DFT results

wurtzite GaN (space group P63mc), Ge-F pair (Ge_Ga–F_i), q = 0, point group Cs by PBEsol at r2SCAN's lattice (remark: further local modes may be missing) → bond length F-Ge (at the defect) 1.955 Å